First-principles data

YPt2Cu3 (Imm2) / DFT (PBEsol) / longitudinal sound speed in the polycrystalline material: 4.394 km/s / v_t (polycrystal): 2.207 km/s / Debye temperature Θ_D from the average sound velocity: 295.9 K
tetragonal In4PAs2Sb (I-4) / PET-OMAD-S (machine-learned potential) / ΔE_f: -0.15 eV/atom
Sr2Sb2O2S3 (C2/m) / r2SCAN meta-GGA / average volume per atom: 22.0 Å^3/atom
Mg2Pd3Si (R-3m) / BEEF-vdW / average volume per atom: 16.6 Å^3/atom